{"formula": "Rb2CsScF6", "sg": "I4/m", "case": "-2.4% biaxial strain in the (110) plane", "xc": "LAK", "remark": "doubtful", "directionally averaged hole effective mass (harmonic mean) [mₑ]": 3.538}
{"formula": "TiHf2O6", "sg": "C222", "xc": "r²SCAN", "remark": "doubtful", "directionally averaged hole effective mass (harmonic mean) [mₑ]": 2.026}
{"formula": "Cd2TiSnO6", "sg": "R3, no. 146", "case": "-2% biaxial strain parallel to (0001)", "xc": "GGA-PBEsol", "directionally averaged hole effective mass (harmonic mean) [mₑ]": 1.117, "⟨σ_∥⟩ (tension positive) [GPa]": -6.261}
{"formula": "Ga5P2As3", "sg": "R3m", "xc": "PBE+D3(BJ)", "directionally averaged hole effective mass (harmonic mean) [mₑ]": 0.129}
{"formula": "beta-sodium disulfide", "case": "at 2 GPa", "xc": "optB88-vdW", "directionally averaged hole effective mass (harmonic mean) [mₑ]": 0.919}
{"formula": "ordered Sn0.25Ge0.75O2", "sg": "R-3, no. 148", "xc": "PW91", "remark": "doubtful", "directionally averaged hole effective mass (harmonic mean) [mₑ]": 0.826}
{"formula": "ordered GaSe0.5S0.5", "case": "2D form", "xc": "PBE+D3(BJ)", "remark": "doubtful", "directionally averaged hole effective mass (harmonic mean) [mₑ]": 3.306}
{"formula": "ordered SnZr0.5Hf0.5O3", "sg": "R3m, no. 160", "xc": "GGA-PBEsol", "directionally averaged hole effective mass (harmonic mean) [mₑ]": 0.892, "modulus of rigidity (Hill average) [GPa]": 50.08, "isotropic Young's modulus in the Voigt–Reuss–Hill (VRH) scheme [GPa]": 132.4, "elastic stiffness c11 [GPa]": 235.7, "elastic stiffness c12 [GPa]": 122.8}